Calculated properties

Within r2SCAN, O interstitial (O_i) near the interface, o-Hf₀.₅Zr₀.₅O₂(100) on a-SiO₂ (a-SiO₂, 0.8 Å from interface 2, bonding 1 O + 1 Si (charge +2) / 1 Hf + 2 Si (charge -2)) (remark: one site in one model; the same calculation in HSE06 missed its lab check) is found to have a U_eff = E(q+1) + E(q−1) − 2E(q) at q = 0 of 1.67 eV.
Within r2SCAN, Co on C's site in C (Fd-3m) (net spin 0 μB at charge +1 and 1 μB at charge 0) (remark: such values missed their lab check) is found to have a spectral width of the emission at T = 0 K (e⁻ capture, initial q = +1) of 0.23 eV and a PL FWHM (0 K, hole capture, initial charge 0) of 0.26 eV.
the Rh(100) surface reaction Rh(cod)* → Rh(cyclo[CH₂CH₂CHCHCH₂CHCHCH])* + H* (cod: 1,5-cyclooctadiene) was studied in rev-vdW-DF2, where its C-H bond length in the transition state (breaking bond) equals 1.48 Å, its rigid-slab imaginary frequency at the first-order saddle point, given as a positive number equals 494 cm^-1, its net Bader charge on the adsorbate in the activated complex equals 0.11 e and its E_ZPE(TS) − E_ZPE(IS) equals -0.20 eV.
An O atom (neighbours Ga at 1.83 Å (which has 4 O), Ga at 1.86 Å (4 O), Zn at 2.02 Å (4 O)) in amorphous In-Ga-Zn oxide (In:Ga:Zn = 1:2:1) (defect-free, quenched sample 6, 1 eV broadening, energy scale calibrated to ZnO's measured peak) was studied in LAK with a full core hole on r²SCAN geometries (remark: such values missed their lab check; a learned potential made the glass), where its O K-edge XANES onset energy at σ = 0.25 Mb equals 532.38 eV, its O K-edge XAS intensity-weighted average energy (IWAE, 528–548 eV) equals 538.66 eV, its oxygen K-edge absorption peak energy (1st of 3 peaks) equals 534.6 eV, its O K-edge photoabsorption peak location (no. 2 of 3) equals 536.8 eV and its hν at O K-edge XAS peak 3 of 3 equals 538.6 eV.
Si–N bond cleavage by aqueous HF₂⁻ in the silicon nitride cluster model Si(NH₂)₃-NH₂ (microsolvated by 2 extra waters, 1 mol/L etchant, associative route) was studied in DLPNO-CCSD(T)/CBS//B3LYP-D4 plus ωB97M-V/SMD solvation (remark: this method missed its lab check; the change with temperature is unreliable; ωB97M-V's Si-N barriers are far below those from measured etch rates), where its log10 k (Eyring, per bond, k in s⁻¹, 80 °C, 1 M etchant) equals 4.4.
a freestanding (001)-oriented ZrO₂ thin film 12 cation layers thick, cut from the ferroelectric orthorhombic Pca2_1 phase (polar along c, each face carrying 2 H₂O per 27 Å² cell, with 1 H⁺ fewer on the positive face and 1 more on the negative face) was studied in LDA on r²SCAN+rVV10 geometries (remark: not checked against measurements; rough, as the bare film leaves this phase), where its energy change per cell on H₂O uptake, relative to the bare film (negative if favourable) equals -8.382 eV.
Within r2SCAN, an O atom (bonded to 4 In; 3.14 Å from the defect) at interstitial H (charge +1; as a hydroxyl; nearest metals In at 2.6 Å, In at 2.7 Å, In at 2.8 Å, In at 2.9 Å and In at 2.9 Å) in In₂O₃ in the amorphous phase (remark: such values missed their lab check; a learned potential made the glass) is found to have a ¹⁷O QCC (C_Q) of 1.26 MHz and a quadrupole asymmetry parameter η of 0.65.
Within HSE06, a defect pair of an O substitutional on P and a missing Ga atom (OP–VGa) in cubic gallium phosphide (charge -1, spin 1/2, about C1 symmetry, nucleus: P with 3 Ga at 2.33 to 2.37 Å, with the most spin) (remark: the isotropic part lacks core polarization) is found to have an eigenvalue of A(³¹P) closest to zero of 396 MHz, an intermediate-magnitude principal value of the ³¹P hyperfine tensor of 400 MHz and a ³¹P HFC Azz (principal value of largest magnitude) of 809 MHz.
Within HSE06 on r²SCAN geometries, an O atom (bonded to 1 In and 2 Ga; 2.88 Å from the defect) at an O vacancy (charge +2; the missing O was bonded to 1 In and 2 Ga; nearest metals Ga at 1.8 Å, In at 1.9 Å, Ga at 2.9 Å, Ga at 3.2 Å and In at 3.7 Å) in amorphous indium gallium oxide with an atomic In:Ga ratio of 1:1 (remark: such values missed their lab check; a learned potential made the glass) is found to have a ¹⁷O QCC (C_Q) of 5.79 MHz.
The metal atom (of those within 4 Å) whose 1s level changes most at interstitial H (charge +1) in non-crystalline In–Ga–Zn oxide with [In]:[Ga]:[Zn] = 1:3:6 was studied in HSE06 ΔSCF on r²SCAN geometries (remark: not checked against measurements; a learned potential made the glass; some sites aren't minima in HSE06; some sites include a lasting rearrangement of the glass), where its site-to-site variation (1σ) in the Zn 2p core-level shift across the 22 sites where the atom in question is Zn equals 0.41 eV.
Within HSE06, a defect pair of a Mn substitutional on Ga and a S substitutional on N (MnGa–SN) in α-gallium nitride (charge 0, spin 5/2, about Cs symmetry, nucleus: Ga with 4 N at 1.91 to 1.97 Å, 3.3 Å from the atom with the most spin) (remark: the isotropic part lacks core polarization) is found to have a Fermi contact term for ⁶⁹Ga of 9.12 MHz and a dipolar hyperfine coupling T(⁶⁹Ga) (A∥ = A_iso + 2T) of 0.76 MHz.
interstitially incorporated H close to where the SiO₂ film meets the Si(001) substrate in model 2 (1.4 Å into the Si from interface 1, bonded to 2 Si at charge +1, bonded to 1 Si at charge -1) was studied in TASK (remark: one site in one model; shallow levels aren't counted; includes a wider rearrangement of the stack), where its charge state of lowest formation energy with EF at the silicon valence band edge equals 1 e and its stable charge state with the Fermi level at the conduction band minimum of Si equals -1 e.